DFT results

At the LDA on r²SCAN+rVV10 geometries level, a free-standing (101) slab of tetragonal (P42/nmc) HfO₂ with 6 cation layers (indexed on a 3.6 × 3.6 × 5.2 Å cell, with 2 H2O taken up on each face, doped with 1 La for Hf and 1 interstitial H per 45 Å² cell, dopants in the outermost cation layer at the face with the lower vacuum level before doping) (remark: not checked against measurements; includes the doped film's leaving its phase) shows a solution energy E_sol referenced to h-La₂O₃, H₂O and m-HfO₂ of -1.846 eV per La.